Computed values

Crystal & Space group & System & Functional & Remark & Result \\
\hline
tetragonal GaCo2Ir2Mn2Si & P-4m2, No. 115 & In_Ga, 1/4 substitution & rev-vdW-DF2 & doubtful: it includes the strain energy of another functional's geometry & substitutional energy 1.2 eV \\
LiSbS2 & R-3 & neutral S vacancy (5-fold site), 48-atom cell, from the pure elements & PBEsol+D3(BJ) & - & defect formation enthalpy ΔHf 2.0 eV \\
orthorhombic NiPt5As & Pmmm, No. 47 & P_As, 1/4 substitution & optPBE-vdW & - & density of states N(E) averaged over approximately EF ± 0.4 eV 1.090 states/eV per atom; total magnetic moment per cell 0.000 μB; largest local spin magnetic moment μ_spin 0.652 μB \\
(001) tetragonal AgYS2 surface & P-421m, No. 113 & 4.1 Å thick film & PBEsol & - & ionisation energy 6.1 eV \\
zinc-blende HgSe & F-43m & B substituting for Hg, 6.25% B & r2SCAN & - & a-axis lattice constant 6.114 Å; mean dopant–neighbour distance over the 4 closest atoms 2.114 Å; atomic volume change ΔΩ/Ω0 -3.318 % \\
trigonal CoPtGe & P3m1, No. 156 & V_Co[0] (14-fold site), supercell size: 36 atoms & r2SCAN & doubtful: it relaxed to a cell whose proportions differ from the given one's by over 8% & density of states N(E) averaged over approximately EF ± 0.4 eV 0.490 states/eV per atom; spin polarisation in the vicinity of the Fermi level -36.93 %; total magnetic moment per cell 13.74 μB; largest local spin magnetic moment μ_spin 1.811 μB \\
tetragonal Ru2VSi & P4/mmm, No. 123 & Cr_V, 1/8 substitution & SevenNet-l3i5 (machine-learned potential) & doubtful: it relaxed to a cell whose proportions differ from the given one's by over 8% & substitutional energy 0.3 eV \\
tetragonal AlAg4Au5 & P4/mmm, No. 123 & - & PBEsol & - & bulk modulus B0 144 GPa \\
monoclinic Sn4Pb4S4Te3Se & Cm, No. 8 & - & LDA & - & electron effective mass 0.14 m0 \\
orthorhombic Ag6Cu2Ti & Immm, No. 71 & - & r2SCAN & doubtful & mixing energy relative to TiCu8 and TiAg8 in the I4/mmm structure 78.47 meV per atom \\
(11-20) trigonal LuLi2KSb2 surface & P-3m1, No. 164 & 11.5 Å thick film & r2SCAN & - & surface energy 0.5 J/m^2 \\
orthorhombic GaZn3Ni4 & Pmma, No. 51 & V_Ga[0], 32-atom cell, chemical potentials of the pure elements & SevenNet-0 (machine-learned potential) & - & defect formation enthalpy ΔHf 2.1 eV \\